First-principles data

Formula; Space group; Functional; Remark; Spin-summed Fermi surface area [Å⁻²]; Fermi velocity averaged over the Fermi surface [×10⁵ m/s]; N(EF) [states/(eV atom)]
platinum cobaltate delafossite; -; RPBE; not checked against measurements; 13.5; 8.39; 0.121
YCoSi2; Cmcm, orthorhombic; DFT (r2SCAN); not checked against measurements; 24.0; 5.76; 0.430
Ca2Pt2Cd; Immm, orthorhombic; r2SCAN + SOC; not checked against measurements; 19.1; 7.19; 0.391
LuCu2; Imma, orthorhombic; TASK; not checked against measurements; 27.3; 6.40; 0.497